crystal; symmetry; method; remark; net magnetic moment μ [μB per atom]
Fe2Ga9; I4/mmm; GGA-PBE; -; 0.00
Cl6Fr2KY; P-3m1; r2SCAN0; -; 0.00
CoLi2O2; P-4m2; r²SCAN; -; 0.00
VN2Br2; Immm; HSE06+D3; -; 0.00
BeCO3; Aem2; r2SCAN0; -; 0.00
Z-phase CrNTa; -; r²SCAN; -; 0.00
CrGe2LiO6; C2/c; r²SCAN; the magnetic order is undecided; 0.30
BaBr6Hf; P-1; r2SCAN+rVV10; -; 0.00
Cl4MgMn; Fdd2; r2SCAN+U+rVV10; -; 0.00
BaF2; Cmcm; GGA-PBE; -; 0.00
Cs4Au3I13; Im-3; r2SCAN+rVV10; -; 0.00
AsHPtU; P3m1; r²SCAN; -; 0.00
Cu2O6TcZn; Fmmm; r²SCAN; -; 0.00
HfOS; P3m1; r2SCAN+D4; -; 0.00
I3MnPZn2; Pmm2; r²SCAN; -; 0.00
AgAsIn2Se2; I-4m2; r2SCAN+rVV10; -; 0.00
PtSnTh; P6_3mc; r²SCAN; -; 0.00
BeLiN; Pnma; r2SCAN+rVV10; -; 0.00
CaCr2O4; Fd-3m; r2SCAN+rVV10; -; 0.00
BrCuO2Pb; P2_1/m; r2SCANh; -; 0.06
UNi2Ga; P63/mmc; r²SCAN; -; 0.00
MoNa2O6Tc; P2_1/c; r2SCAN+rVV10; -; 0.00
Au8Sn3Sr3; Immm; r²SCAN; -; 0.00
I2O5; P21/c; r2SCAN+rVV10; -; 0.00
La3Sb4U2; P6_3/mcm; r2SCAN+rVV10; the magnetic order is undecided; 1.04
antiperovskite InNNi3; -; r²SCAN; -; 0.00
SbY; R-3m; r2SCAN+rVV10; -; 0.00
BaCs2O7Ta2; I4/mmm; r²SCAN; -; 0.00
AcFeO3; Imma; r2SCAN+U; -; 0.00
F6FeMn2; P4_2/mnm; r2SCAN+U; -; 0.00
P3N3Br10; Cm; PBE+D3; -; 0.00
KNaO; P4/nmm; r2SCAN+rVV10; -; 0.00